Computed values

Q: What does DFT-LDA give for YMnFeSi2 (F222) (under 3 GPa)?
A: The magnetic moment is 0.45 μB/atom.

Task: estimate the r2SCAN meta-GGA result for BaAg2SiTe3Se (Cmm2).
Answer: hole mass (harmonic mean over directions) 0.404 m_e

Task: estimate the r2SCAN+rVV10 result for ordered ReSe0.75Te1.25 (Cm).
Answer: density 9.555 g/cm³, mean distance to the nearest neighbour 2.579 Å, lattice constant a 28.20 Å, lattice constant b 3.292 Å, lattice constant c 6.215 Å and β of the conventional cell 102.7 °

Task: estimate the HSE06 hybrid DFT result for BiAlH6 (Fm-3m).
Answer: density of states within about 0.2 eV of the Fermi level 0.035 states/eV per atom